Ir₃Si(110)/ZrGeTe₄(010) junction; r2SCAN+rVV10; shortest distance across 2.49 Å; interface dipole 0.655 eV
P-6m2 NbN(10-11) on Ia-3 La2O3(110); r2SCAN+rVV10; shortest distance across 1.97 Å; interface dipole 3.14 eV
P63/mmc Ti3Al(0001) on R-3m Ba3P2O8(0001); r2SCAN+rVV10; shortest distance across 2.20 Å; interface dipole 4.65 eV
P213 CoSi(111) on P-3m1 SrZn2P2(0001); r2SCAN+rVV10; shortest distance across 2.23 Å; interface dipole 0.815 eV
La₂Pd₂O₅(110)/trigonal SiO₂(10-10) junction; r2SCAN+rVV10; shortest distance across 1.63 Å
YB₄(110)/PrSF(001) junction; r2SCAN+rVV10; shortest distance across 2.64 Å; interface dipole -1.68 eV
YGa₂(0001)/Ba₂SnO₄(001) junction, lattice match 2; r2SCAN+rVV10; shortest distance across 1.95 Å; interface dipole 2.93 eV
K(110)/rhombohedral MoS₂(0001) junction; r2SCAN+rVV10; shortest distance across 3.05 Å; interface dipole -2.30 eV
Zr₅Te₆(10-11)/LaP(100) junction; r2SCAN+rVV10; shortest distance across 2.65 Å; interface dipole 0.620 eV
Ba₄As₂O(001)/SiO₂(110) (I-42d) junction; r2SCAN+rVV10; shortest distance across 2.29 Å
Ti(10-10)/BeSiN₂(100) junction; r2SCAN+rVV10; shortest distance across 2.28 Å; interface dipole 0.667 eV
Cu(100)/Gd₃GaO₆(110) junction; r2SCAN+rVV10; shortest distance across 2.08 Å; interface dipole 1.71 eV
Tl(10-10)/Al₆Ge₅(10-11) junction; r2SCAN+rVV10; shortest distance across 2.87 Å; interface dipole -0.654 eV
PtSn(10-10)/SiSe₂(010) junction; r2SCAN+rVV10; shortest distance across 3.55 Å; interface dipole 0.0894 eV
TiN(100)/RbI(100) junction; r2SCAN+rVV10; shortest distance across 3.23 Å; interface dipole 0.352 eV
Pt₃Si(10-1)/Mg₂Si(110) junction; r2SCAN+rVV10; shortest distance across 2.26 Å; interface dipole 1.14 eV
Sr₄As₂O(001)/Cu₃VSe₄(100) junction; r2SCAN+rVV10; shortest distance across 2.28 Å
Be(0001)/GaAs(111)A junction, lattice match 3; r2SCAN+rVV10; shortest distance across 2.08 Å; interface dipole 0.420 eV
Fm-3m Au(100) on P63/mmc YCuO2(11-20); r2SCAN+rVV10; shortest distance across 2.49 Å; interface dipole 1.48 eV
Pd₅B₂(201)/TlSbTe₂(0001) junction; r2SCAN+rVV10; shortest distance across 2.61 Å; interface dipole 1.06 eV
TiSi(001)/monoclinic Ga₂O₃(100) junction; r2SCAN+rVV10; shortest distance across 1.87 Å; interface dipole -0.0621 eV
TaB₂(10-11)/Gd₂O₃(110) junction; r2SCAN+rVV10; shortest distance across 1.47 Å; interface dipole 2.32 eV
tetragonal BaTiO₃(100)/DyNiSb(100) junction; r2SCAN+rVV10; shortest distance across 1.81 Å
Al(111)/ScAl₃N₄(010) [wurtzite (11-20)] junction; r2SCAN+rVV10; shortest distance across 1.90 Å; interface dipole 1.33 eV